Q: What does HSE06 on r²SCAN+rVV10 geometries give for a substrate-free Hf$_{0.5}$Zr$_{0.5}$O$_2$ film with a thickness of 6 cation layers, cut parallel to the (100) plane of the polar Pca21 crystal (polar axis c, Hf and Zr in alternate planes, with 4 H2O taken up on each face per 26 Å² cell) (remark: the same calculation in r2SCAN+rVV10 missed its lab check; the bare film is only metastable)?
A: The total-energy change on adsorption per H$_2$O added to the pristine slab (negative if stabilizing) is -0.861 eV.

Q: What does r²SCAN on r²SCAN+rVV10 geometries give for a free-standing (101) film of 12 cation layers cut from polar orthorhombic (Pca21) HfO2 (polar axis c, 1×2 cell, with 1 × (O²⁻ added on the positive face and O²⁻ taken off on the negative face) per 73 Å² cell) (remark: not checked against measurements; the bare film is only metastable)?
A: The per-pair energy of adding charges to the surfaces of the bare film (negative means energetically favourable) is -2.944 eV.